DFT results

Within r2SCAN meta-GGA, ordered In0.5Al0.5F3 [R-3, no. 148] is found to have an ε_∞ (r2SCAN) of 2.14. Ca23HgSb8(BO3)8 [P3] was studied in r2SCAN meta-GGA, where its ε_∞ (r2SCAN) equals 5.43. Cs5As3O10 [C2/c, no. 15] was studied in r2SCAN meta-GGA, where its ε_∞ (r2SCAN) equals 2.77. Pr2Ge2O7 [Fd-3m, no. 227] was studied in r2SCAN meta-GGA, where its ε_∞ (r2SCAN) equals 4.41. B7O2N5F2 [P2_1/m, no. 11] was studied in r2SCAN meta-GGA, where its ε_∞ (r2SCAN) equals 2.93. Within r2SCAN meta-GGA, Ti2RuIr2Ge2 [R3m, no. 160] is found to have an ε_∞ (r2SCAN) of 23.73. Lu11AgTa4O28 [C2, no. 5] was studied in r2SCAN meta-GGA, where its ε_∞ (r2SCAN) equals 4.74. InGaAl2Sb4 [I-42m, no. 121] was studied in r2SCAN meta-GGA, where its ε_∞ (r2SCAN) equals 11.76. ordered CdSe0.25S0.75 [Pmn2_1, no. 31] was studied in r2SCAN meta-GGA, where its ε_∞ (r2SCAN) equals 5.63. Li9WN5 [I-4, no. 82] was studied in r2SCAN meta-GGA, where its ε_∞ (r2SCAN) equals 4.58. TiSn4Ge3O12 [R-3, no. 148] was studied in r2SCAN meta-GGA, where its ε_∞ (r2SCAN) equals 4.39. Within r2SCAN meta-GGA, Tl2Ge5S6 [P2_1, no. 4] is found to have an ε_∞ (r2SCAN) of 19.41. ZnInGaSnAs2P2 [P-42_1m, no. 113] was studied in r2SCAN meta-GGA, where its ε_∞ (r2SCAN) equals 11.21. ZnBe3Se4 [Cm] was studied in r2SCAN meta-GGA, where its ε_∞ (r2SCAN) equals 5.78. Within r2SCAN meta-GGA, KC2PO4N4H6 [Fdd2, no. 43] is found to have an ε_∞ (r2SCAN) of 2.50. NaSrGaTeO6 [I-4, no. 82] was studied in r2SCAN meta-GGA, where its ε_∞ (r2SCAN) equals 3.92. NaLaHf2O6 [Pmn21] was studied in r2SCAN meta-GGA, where its ε_∞ (r2SCAN) equals 4.24. Na23Ag(CN2)12 [Cm, no. 8] was studied in r2SCAN meta-GGA, where its ε_∞ (r2SCAN) equals 2.73. TlIn5Hf2(BO3)8 [R-3, no. 148] was studied in r2SCAN meta-GGA, where its ε_∞ (r2SCAN) equals 3.45. ordered CdTe0.5S0.5 [R3m, no. 160] was studied in r2SCAN meta-GGA, where its ε_∞ (r2SCAN) equals 6.88. InAlTeO6 [P-31c, no. 163] was studied in r2SCAN meta-GGA, where its ε_∞ (r2SCAN) equals 3.74. Si2AsH4 [Fddd, no. 70] was studied in r2SCAN meta-GGA, where its ε_∞ (r2SCAN) equals 2.29. Within r2SCAN meta-GGA, Na3Ge3TaSi2O14 [P321, no. 150] is found to have an ε_∞ (r2SCAN) of 3.01. Within r2SCAN meta-GGA, CsAg2I3 [P21] is found to have an ε_∞ (r2SCAN) of 4.23.